fully NH-covered TiN(111), with NH on the N sites that continue the bulk lattice, Ti atom (in Cl2Ti; bonded to 2 Cl, and to 3 N of the surface) of the adsorbed product of the step N-TiCl3* + H → N-TiCl2* + HCl (earlier: TiCl4 binds at N-H and loses Cl as HCl), coverage 1.08 per nm² by r2SCAN+rVV10 (remark: an idealized termination; the product may have lower forms) → interatomic distance between bonded Ti and Cl atoms 2.34 Å, closest Ti–N contact distance to the surface 1.83 Å, Ti-N bond length to surface (max) 2.10 Å, height above the topmost non-hydrogen atom of the adsorbate-free surface 1.2 Å